Calculated properties

DFT-r2SCAN predicts that cubic SnZnRhLi (No. 216) has a L* of 70, a CIE 1976 a* coordinate of -1, a b* of -2 and a CIELAB chroma C* of 3. DFT-r2SCAN predicts that orthorhombic MnCrHf (No. 74) has a L* of 78, a CIE 1976 a* coordinate of 0.00, a b* of 0.00 and a CIELAB chroma C* of 0.00. r²SCAN+rVV10 predicts that Ba4InP4 (P42/nmc) has a L* of 57, a CIE 1976 a* coordinate of -2, a b* of -3 and a CIELAB chroma C* of 3. DFT-r2SCAN gives rhombohedral PtPdSr6 (No. 148) a L* of 82, a CIE 1976 a* coordinate of 0.00, a b* of 15 and a CIELAB chroma C* of 15.